| crystal | symmetry | functional | Ga–Al nearest-neighbor distance [Å] | Zn–Ga nearest-neighbor distance [Å] | Sr–Ga nearest-neighbor distance [Å] |
|---|---|---|---|---|---|
| Sr2ZnGa4Al3 | P-4m2 | DFT (r2SCAN) | 2.56 | 2.63 | 3.34 |